{"formula": "orthorhombic KLiY2Se4 (potassium lithium yttrium selenide)", "sg": "Cmcm", "xc": "r²SCAN+rVV10 shifted to the HSE06 gap", "long-wavelength refractive index": 2.36, "electronic dielectric constant": 5.58, "n(589 nm)": 2.53, "Δn (long-wavelength limit)": 0.048, "birefringence at a wavelength of 589 nm": 0.071, "photon energy hν at the 1 per micron onset of direct absorption [eV]": 2.78}
{"formula": "hexagonal Sc-Ru-Al compound Sc2Ru3Al", "sg": "P6_3/mmc", "xc": "r2SCAN", "average Bader volume of Sc [Å^3]": 11.1, "average Bader volume of Ru [Å^3]": 22.7, "average Bader volume of Al [Å^3]": 8.2}
{"formula": "Pd5AgAs", "sg": "P4/mmm", "xc": "r2SCAN", "ρλ along the worst axis [×10⁻¹⁶ Ω m²]": 13.9}
{"formula": "C26H16N8O2", "sg": "P-1", "xc": "r²SCAN+rVV10", "shear modulus of elasticity [GPa]": 5.9, "E [GPa]": 15.7, "Poisson ratio": 0.32, "mass per unit volume [g cm⁻³]": 1.51, "incompressibility K [GPa]": 13.0, "universal anisotropy index (5G_V/GR + KV/KR − 6)": 5.4}
{"formula": "monoclinic C8H8Ag2N6O7S", "sg": "Cc", "xc": "r²SCAN+rVV10", "nearest-neighbour O–H distance [Å]": 0.97, "nearest-neighbour C–H distance [Å]": 1.08, "nearest-neighbour O–N distance [Å]": 1.24, "nearest-neighbour C–N distance [Å]": 1.33, "nearest-neighbour C–S distance [Å]": 1.76, "nearest-neighbour Ag–N distance [Å]": 2.18}
{"formula": "AgAl2OCl5", "sg": "Pbca", "xc": "r²SCAN+SOC", "spin-orbit-induced spin splitting in the valence band [meV]": 0.00, "valence-band spin-splitting constant [eV Å]": 0.00, "spin-splitting energy ΔE (CB) [meV]": 0.00, "coefficient α of the linear-in-k spin splitting in the conduction band [eV Å]": 0.00}
{"formula": "monoclinic Mg3(TeO3)2Cl2", "sg": "C2/m", "xc": "r²SCAN+rVV10", "principal component of the electric field gradient at the tellurium site [×10²¹ V/m²]": -46.4, "(Vxx − Vyy)/Vzz at the Te site": 0.16, "principal component of the electric field gradient at the chlorine site [×10²¹ V/m²]": -1.85, "(Vxx − Vyy)/Vzz at the Cl site": 0.51, "magnitude of CQ(Cl) [MHz]": 3.66, "highest Cl NQR frequency [MHz]": 1.91}
{"formula": "hexagonal Y-Ir-Pd-Sn compound Y3Ir2PdSn3", "sg": "P-62m", "xc": "r2SCAN", "mean atomic volume [Å^3/atom]": 21}
{"formula": "monoclinic Ti-Ta-Rh compound Ti2TaRh3", "sg": "P2/m", "xc": "r2SCAN", "magnitude of CQ(Ta) [MHz]": 386, "highest Ta NQR frequency [MHz]": 82.7}
{"formula": "cubic Mn3CoSi (manganese cobalt silicide)", "sg": "P2_13", "xc": "r2SCAN", "magnetic moment [μB/atom]": 0.7}
{"formula": "Ba4SiAt4", "sg": "C2/m", "xc": "r²SCAN+rVV10", "avg. Bader charge (Ba) [e]": 1.32, "avg. Bader charge (Si) [e]": -2.18, "avg. Bader charge (At) [e]": -0.77}
{"formula": "NaPuCl5", "sg": "C2/c", "xc": "r²SCAN+rVV10", "effective mass of electrons [mₑ]": 26.00}
{"formula": "cubic Sc-Rh compound ScRh3", "sg": "Pm-3m", "xc": "r2SCAN", "imaginary part of the interband dielectric function at 3 eV": 14, "imaginary part of the interband dielectric function at 5 eV": 9.1}
{"formula": "ScZr3Pd4", "sg": "I4/mmm", "xc": "r2SCAN", "C11 [GPa]": 179, "C12 [GPa]": 99.2, "C13 [GPa]": 128, "C33 [GPa]": 167, "C44 [GPa]": 35.3, "C66 [GPa]": 22.1}
{"formula": "trigonal Au-Ga compound Au2Ga3", "sg": "P-3m1", "xc": "r2SCAN", "avg. Bader charge (Au) [e]": -0.89, "avg. Bader charge (Ga) [e]": 0.59}
{"formula": "orthorhombic La2AuN (lanthanum gold nitride)", "sg": "Pnma", "xc": "r²SCAN+rVV10", "principal component of the electric field gradient at the nitrogen site [×10²¹ V/m²]": -2.09, "(Vxx − Vyy)/Vzz at the N site": 0.78, "magnitude of CQ(N) [MHz]": 1.03, "highest N NQR frequency [MHz]": 0.973}